DFT results

crystal	system	theory	remark	energy required to remove the S atom to a free neutral atom at fixed defect charge -1 [eV]	energy gain on capture of a neutral S atom from vacuum (Fermi level at the Si<sub>0.75</sub>Ge<sub>0.25</sub> conduction-band minimum, positive if exothermic) [eV]
SiO<sub>2</sub>/Si<sub>0.75</sub>Ge<sub>0.25</sub>(001) strained to Si	Si dangling bond (backed by two Si and one Ge, a model of the Pb1 centre) with added S near the interface, within Si<sub>0.75</sub>Ge<sub>0.25</sub>, 1.0 Å from interface no. 1	HSE06	one site in one model; the site was built around H, so may be tight; a lower structure may be missing; the passivant also bonds to other atoms; its depth differs with its charge; not checked against measurements	4.08	4.08